{"formula": "AlBaFGe", "sg": "P4/nmm, No. 129", "case": "neutral Cu interstitial (Cu_{i}), 32 atoms per supercell", "xc": "r2SCAN+rVV10", "remark": "doubtful", "net spin moment of the cell [μB]": 0.000, "largest spin moment on one atom [μB]": 0.000}
{"formula": "O2Sr", "sg": "Cmcm, No. 63", "case": "Lu at the Sr position (Lu_{Sr}), substituted fraction x = 1/12", "xc": "r2SCAN+D3(BJ)", "net spin moment of the cell [μB]": 1, "largest spin moment on one atom [μB]": 0.489}
{"formula": "ordered Cd0.75Zn0.25S0.5Te0.5", "sg": "Pmm2, No. 25", "case": "neutral Te on the Cd site (Te_{Cd}) (next to 4 S), 32 atoms per supercell", "xc": "GGA-PBEsol", "net spin moment of the cell [μB]": 2, "largest spin moment on one atom [μB]": 0.626}
{"formula": "MgMn2SnO6", "sg": "R3", "case": "neutral Sn-on-Mn antisite (site 1 of 2), 40-atom cell", "xc": "GGA-PBEsol", "net spin moment of the cell [μB]": 29, "largest spin moment on one atom [μB]": 3.842}
{"formula": "γ-Ni2O4Si", "case": "Nb at the Ni position (Nb_{Ni}), substituted fraction x = 1/8", "xc": "vdW-DF", "net spin moment of the cell [μB]": 12.97, "largest spin moment on one atom [μB]": 1.528}
{"formula": "BHO4Zn2", "sg": "P21, No. 4", "case": "Cu at the Zn position (Cu_{Zn}) (site 2 of 2), substituted fraction x = 1/8", "xc": "MGGAC", "net spin moment of the cell [μB]": 1.017, "largest spin moment on one atom [μB]": 0.762}
{"formula": "AgAuPd6", "sg": "P4/mmm, No. 123", "case": "Ni at the Pd position (Ni_{Pd}) (next to 4 Ag and 8 Pd), substituted fraction x = 1/24", "xc": "r²SCAN", "remark": "doubtful", "net spin moment of the cell [μB]": 4.823}
{"formula": "CrPS4", "sg": "C2/m, No. 12", "case": "Sb at the P position (Sb_{P}), substituted fraction x = 1/6", "xc": "rVV10", "net spin moment of the cell [μB]": 18, "largest spin moment on one atom [μB]": 2.721}
{"formula": "Fe3LiO12Sr4", "sg": "Im-3m, No. 229", "case": "neutral vacant O site (Vac_{O}) (next to 2 Fe), 40 atoms per supercell", "xc": "HSE", "remark": "doubtful", "net spin moment of the cell [μB]": 22}
{"formula": "GeClBr", "sg": "Pmn21", "case": "Au substituting for Ge, 1 in 8", "xc": "HLE16", "remark": "doubtful", "net spin moment of the cell [μB]": 0.003, "largest spin moment on one atom [μB]": 0.000}
{"formula": "Ti6Al2O", "sg": "Fm-3m", "case": "neutral Al vacancy, 36-atom cell", "xc": "SCAN+rVV10", "remark": "doubtful: the moment doesn't fit the electron count, so bands are partly filled on this k-mesh", "net spin moment of the cell [μB]": 3.889, "largest spin moment on one atom [μB]": 0.238}
{"formula": "alpha-O2Pb", "case": "Fe at the Pb position (Fe_{Pb}), x_Fe = 6.25%", "xc": "r²SCAN", "remark": "doubtful: the moment doesn't fit the electron count, so bands are partly filled on this k-mesh", "net spin moment of the cell [μB]": 2.996, "largest spin moment on one atom [μB]": 2.318}